compound, system, theory, remark, result
aqueous reaction in which the ClO⁻ anion oxidizes the germanium–silicon bond of the SiGe model cluster GeH(SiH3)(OH)-SiH3, "1 M etchant, +3 explicit H2O, multi-step oxidation", r2SCAN-D4/SMD//B3LYP-D4, "this method missed its lab check; only the oxidant's O transfer was searched, and its Cl transfer may be much faster; ωB97M-V's barriers for Ge and SiGe are far above those from measured etch rates", largest free energy barrier at 25 °C measured from the reactants or any preceding minimum 35.6 kJ/mol; log10 of the per-bond transition state theory rate in s⁻¹ at 25 °C in 1 M etchant 6.6
the aqueous cleavage of the Si-O bond of Si(SiH3)3-OH (a cluster model of silicon) by acid hydrolysis with H3O⁺, "3 further explicit waters, etchant at 1 mol/L, an alternative to the lowest path found, direct path with no adduct", LC-ωPBE-D3(BJ)/SMD//B3LYP-D4, "this method missed its lab check; probably too high, as the hydronium must stay beside the bond", largest free energy barrier at 25 °C measured from the reactants or any preceding minimum 74.5 kJ/mol
Al–Sb bond oxidation in AlCl2(H2O)-SbH2 (AlSb cluster model) by aqueous H2O2, "1 M etchant, +3 explicit H2O, multi-step oxidation", LC-ωPBE-D3(BJ)/SMD//B3LYP-D4, "this method missed its lab check; the metal has fewer neighbors than in many solids, so may react far more easily than its film; the metal may hold too few waters; ωB97M-V's barriers on metals are below measured ones", largest free energy barrier at 25 °C measured from the reactants or any preceding minimum 58.4 kJ/mol; log10 of the per-bond transition state theory rate in s⁻¹ at 25 °C in 1 M etchant 2.6
Si–O bond cleavage in SiF3-OSiH3 (a cluster model of SiO2) by OH⁻ in aqueous solution, "no additional explicit H2O molecules, 1 mol/L etchant, associative route", DLPNO-CCSD(T)/CBS//B3LYP-D4 plus ωB97M-V/SMD solvation, this method missed its lab check; with so few waters the barrier may be far off, largest free energy barrier at 25 °C measured from the reactants or any preceding minimum 90.9 kJ/mol; log10 of the per-bond transition state theory rate in s⁻¹ at 25 °C in 1 M etchant -3.1
"SiH2(SiH3)-SiH3 + HO2⁻ reaction in water (Si–Si bond oxidation, silicon cluster model)", "1 further explicit water, etchant at 1 mol/L, an alternative to the lowest path found, multistep oxidation", ωB97M-V/C-PCM//B3LYP-D4, this method missed its lab check; with so few waters the barrier may be far off, largest free energy barrier at 25 °C measured from the reactants or any preceding minimum 36.1 kJ/mol
"SiH-CH2 at a corner of Si4(CH2)6 (other corners bearing H, cluster model of SiC) + OH⁻ in water, Si-C bond cleavage", "direct mechanism with no adduct intermediate, 3 additional explicit waters, etchant concentration 1 mol/L", PBE0-D3(BJ)/SMD//B3LYP-D4, this method missed its lab check, largest free energy barrier at 25 °C measured from the reactants or any preceding minimum 140.2 kJ/mol; log10 of the per-bond transition state theory rate in s⁻¹ at 25 °C in 1 M etchant -11.8
water attack that cleaves the Ge–N bond of the oxidized germanium nitride surface model GeF3-NHGe(OH)3 in an aqueous medium, "in neat water with 3 additional explicit waters, associative route", ωB97M-V/C-PCM//B3LYP-D4, this method missed its lab check, "largest free energy barrier at 25 °C measured from the reactants or any preceding minimum 29.4 kJ/mol; log10 k (Eyring, per bond, k in s⁻¹, 25 °C, pure water) 7.6"
the aqueous oxidation of the Si-Si bond of SiH(OH)2-SiH3 (a cluster model of silicon) by H2O2 with NH3, "3 further explicit waters, etchant at 1 mol/L, its parts already together, multistep oxidation", DLPNO-CCSD(T)/CBS//B3LYP-D4 plus ωB97M-V/SMD solvation, this method missed its lab check, largest free energy barrier at 25 °C measured from the reactants or any preceding minimum 49.3 kJ/mol; log10(k_Eyring/s⁻¹) per bond at 25 °C with 1 mol/L pre-associated etchant 4.1
the aqueous cleavage of the Si-O bond of Si(CH3)(OH)2-OSiH3 (a cluster model of a low-k organosilicate) by HF, "6 further explicit waters, etchant at 1 mol/L, an alternative to the lowest path found, associative path", ωB97M-V/SMD//B3LYP-D4, this method missed its lab check, largest free energy barrier at 25 °C measured from the reactants or any preceding minimum 62.3 kJ/mol
the aqueous cleavage of the Si-N bond of Si(OH)F2-NHSiH3 (a cluster model of silicon nitride) by HF with HCl, "3 further explicit waters, etchant at 1 mol/L, its parts already together, associative path", DLPNO-CCSD(T)/CBS//B3LYP-D4 plus ωB97M-V/SMD solvation, this method missed its lab check; ωB97M-V's Si-N barriers are far below those from measured etch rates, largest free energy barrier at 25 °C measured from the reactants or any preceding minimum 40.3 kJ/mol; log10(k_Eyring/s⁻¹) per bond at 25 °C with 1 mol/L pre-associated etchant 5.7
Ge–O bond cleavage in Ge(OH)-OGeOH (a cluster model of GeO) by HF2⁻ in aqueous solution, "3 extra explicit H2O, [etchant] = 1 M, associative alternative to the lowest pathway found", LC-ωPBE-D3(BJ)/SMD//B3LYP-D4, "this method missed its lab check; rough, as a constrained structure stands in for a saddle", largest free energy barrier at 25 °C measured from the reactants or any preceding minimum 64.5 kJ/mol
Si–O bond cleavage in SiF3-OSn(OH)3 (tin silicate cluster model) by HF2⁻ in aqueous solution, "etchant conc. 1 M, 3 added explicit waters, 2nd alternate to the lowest path located, associative type", ωB97M-V/SMD//B3LYP-D4, "this method missed its lab check; the metal has fewer neighbors than in many solids, so may react far more easily than its film; the metal may hold too few waters; forms with a further bridge, which can be much lower, were left out", largest free energy barrier at 25 °C measured from the reactants or any preceding minimum 46.0 kJ/mol
cleavage of the Si–Ge bond by aqueous F⁻ in the SiH2(GeH3)-GeH3 cluster model of SiGe, "2 extra explicit H2O, [etchant] = 1 M, associative alternative to the lowest pathway found", ωB97M-V/C-PCM//B3LYP-D4, "this method missed its lab check; rough, as a constrained structure stands in for a saddle; ωB97M-V's barriers for Ge and SiGe are far above those from measured etch rates", largest free energy barrier at 25 °C measured from the reactants or any preceding minimum 52.7 kJ/mol
"cleavage of Si(SiH3)F2-H at the Si-H bond by F⁻ in the presence of NH4⁺ in aqueous solution, as a model of silicon", "3 additional explicit water molecules, 1 M preassociated etchant, alternative associative pathway, not the lowest path found", ωB97M-V/C-PCM//B3LYP-D4, "this method missed its lab check; rough, as a constrained structure stands in for a saddle", largest free energy barrier at 25 °C measured from the reactants or any preceding minimum 88.0 kJ/mol
H2O2-mediated oxidation of the Si-Si bond of SiH3-SiH3 (cluster model for Si) in water, "6 further explicit waters, etchant at 1 mol/L, a second alternative to the lowest path found, multistep oxidation", PBE0-D3(BJ)/SMD//B3LYP-D4, this method missed its lab check, largest free energy barrier at 25 °C measured from the reactants or any preceding minimum 113.6 kJ/mol
water attack facilitated by NH3(aq) on the SiN_x model cluster Si(NHSiH3)2(NH2)-NHSiH3 with rupture of the Si–N bond, "plus 3 explicit H2O, etchant conc. 1 M, proceeding associatively", ωB97M-V/C-PCM//B3LYP-D4, this method missed its lab check; ωB97M-V's Si-N barriers are far below those from measured etch rates, largest free energy barrier at 25 °C measured from the reactants or any preceding minimum 82.5 kJ/mol; log10 of the per-bond transition state theory rate in s⁻¹ at 25 °C in 1 M etchant -1.7
the aqueous cleavage of the Mo-O bond of MoO2(OH)-OMoO2OH (a cluster model of MoO3) by F⁻, "no further explicit waters, etchant at 1 mol/L, a path on which the metal first binds the new group", ωB97M-V/SMD//B3LYP-D4, "this method missed its lab check; the vibrations don't confirm a saddle; the metal has fewer neighbors than in many solids, so may react far more easily than its film; the metal may hold too few waters; with so few waters the barrier may be far off; ωB97M-V's barriers on metals are below measured ones; forms with a further bridge, which can be much lower, were left out", largest free energy barrier at 25 °C measured from the reactants or any preceding minimum 22.6 kJ/mol; log10 of the per-bond transition state theory rate in s⁻¹ at 25 °C in 1 M etchant 8.8
the aqueous cleavage of the Si-Si bond of Si(OH)3-SiH2PH2 (a cluster model of phosphorus-doped silicon) by HF, "3 further explicit waters, etchant at 1 mol/L, associative path", LC-ωPBE-D3(BJ)/SMD//B3LYP-D4, this method missed its lab check, largest free energy barrier at 25 °C measured from the reactants or any preceding minimum 90.2 kJ/mol; log10 of the per-bond transition state theory rate in s⁻¹ at 25 °C in 1 M etchant -3.0
the aqueous cleavage of the Si-O bond of Si(OH)3-OSi(NH2)3 (a cluster model of silicon oxynitride) by H3PO4, "3 further explicit waters, etchant at 1 mol/L, associative path", LC-ωPBE-D3(BJ)/SMD//B3LYP-D4, this method missed its lab check, largest free energy barrier at 25 °C measured from the reactants or any preceding minimum 61.7 kJ/mol; log10 of the per-bond transition state theory rate in s⁻¹ at 25 °C in 1 M etchant 2.0
wet-etch step in which HF in water breaks the Si-O bond of the SiO2 cluster model Si(OH)3-OSi(OH)3, "etchant 1 mol dm⁻³, 1 additional explicit solvent water, associative mechanism", ωB97M-V/C-PCM//B3LYP-D4, this method missed its lab check, largest free energy barrier at 25 °C measured from the reactants or any preceding minimum 72.6 kJ/mol; log10 of the per-bond transition state theory rate in s⁻¹ at 25 °C in 1 M etchant 0.1
the aqueous cleavage of the Si-O bond of Si(OSiH3)F2-OSiH3 (a cluster model of SiO2) by H3PO4, "4 further explicit waters, etchant at 1 mol/L, associative path", LC-ωPBE-D3(BJ)/SMD//B3LYP-D4, this method missed its lab check, largest free energy barrier at 25 °C measured from the reactants or any preceding minimum 55.5 kJ/mol; log10 of the per-bond transition state theory rate in s⁻¹ at 25 °C in 1 M etchant 3.1
aqueous cleavage of the Si-N bond of Si(SiH3)2(NH2)-NHSiH3 (a cluster model of silicon-rich nitride) by HF with H3O⁺, "extra explicit H2O: 3, etchant: 1 mol/L, preassociated, mechanism: associative", r2SCAN-D4/SMD//B3LYP-D4, "this method missed its lab check; probably overstates the barrier, as another protonated group would leave first; rough, as its top isn't a saddle; ωB97M-V's Si-N barriers are far below those from measured etch rates", largest free energy barrier at 25 °C measured from the reactants or any preceding minimum 19.8 kJ/mol; log10(k_Eyring/s⁻¹) per bond at 25 °C with 1 mol/L pre-associated etchant 9.3
Al-N bond breaking by H2O in the water-solvated AlCl2(H2O)-NH2 cluster model of AlN, "microsolvated by 3 additional waters, hydrolysis in pure water", ωB97M-V/C-PCM//B3LYP-D4, "this method missed its lab check; the metal has fewer neighbors than in many solids, so may react far more easily than its film; the metal may hold too few waters; ωB97M-V's barriers on metals are below measured ones", "largest free energy barrier at 25 °C measured from the reactants or any preceding minimum 45.4 kJ/mol; log10 k (Eyring, per bond, k in s⁻¹, 25 °C, pure water) 4.8"
aqueous cleavage of the Si-Si bond of SiH(OSiH3)2-SiH3 (a cluster model of silicon's native oxide) by OH⁻ with N(CH3)4⁺, "extra explicit H2O: 3, etchant: 1 mol/L, preassociated, mechanism: associative", r2SCAN-D4/SMD//B3LYP-D4, this method missed its lab check, largest free energy barrier at 25 °C measured from the reactants or any preceding minimum 27.8 kJ/mol; log10(k_Eyring/s⁻¹) per bond at 25 °C with 1 mol/L pre-associated etchant 7.9